Crystal  Space group  Functional  Bulk modulus B [GPa]
tetragonal Ta2FePdSn2 intermetallic  I-42d  r2SCAN meta-GGA  171
tetragonal holmium ruthenium germanide (HoRu2Ge2)  I4/mmm  r2SCAN meta-GGA  151
hexagonal lithium aluminum hydroxide chloride (LiAl2(OH)6Cl)  P63/mcm  r²SCAN+rVV10  52
tetragonal Ca5Pd4Ag intermetallic  P4/mmm  r2SCAN meta-GGA  56